{"compound": "Ga2Al3BAs6", "space_group": "Cm", "system": "+2.4% biaxial strain in the (010) plane, other dimensions held", "method": "LAK", "me* [m₀]": 0.18}
{"compound": "triclinic Ni6Cu2Sn4BiSb", "space_group": "No. 1", "method": "PET-OMat-S (machine-learned potential)", "G_Hill [GPa]": 34.95, "modulus of elasticity (Hill average) [GPa]": 93.82, "Poisson's ratio (Voigt–Reuss–Hill average)": 0.342, "vL (polycrystal) [km s⁻¹]": 4.073, "polycrystalline shear wave velocity [km s⁻¹]": 1.996, "Debye temperature derived from elastic moduli [K]": 257.7}
{"compound": "tetragonal ordered Zn0.2Hg0.8Se0.4Te0.6", "space_group": "No. 119", "method": "SevenNet-l3i5 (machine-learned potential)", "ΔHf [eV atom⁻¹]": -0.24}
{"compound": "orthorhombic Sr2CaMgCl8", "space_group": "No. 71", "method": "HSE06", "cell parameter a [Å]": 8.389, "unit-cell parameter b [Å]": 9.176, "c-axis length [Å]": 9.162, "ρ_calc [g cm⁻³]": 2.464, "average nearest-neighbour interatomic distance [Å]": 2.637}
{"compound": "triclinic C4H6Cl10Sn4", "space_group": "No. 2", "method": "rVV10", "average volume per atom [Å^3/atom]": 20.3}
{"compound": "triclinic C4H5N3O2", "space_group": "No. 1", "system": "at 1.5 GPa", "method": "HSE06+D3(BJ)", "remark": "without LO-TO splitting", "highest phonon wavenumber at q = 0 (without LO–TO splitting) [cm⁻¹]": 3274}
{"compound": "Fe2YO", "space_group": "Imma", "method": "PBEsol+DMFT", "remark": "doubtful: the result may have an error that comes from the set-up or the analysis", "largest lasting magnetic moment of any d shell in the paramagnetic regime [Bohr magnetons]": 1.223, "highest instantaneous on-site magnetic moment of the d electrons [Bohr magnetons]": 2.025, "quasiparticle mass renormalisation": 2.721}
{"compound": "tetragonal PbZnSbF", "space_group": "No. 129", "method": "PBEsol", "ΔHf [eV atom⁻¹]": -0.83}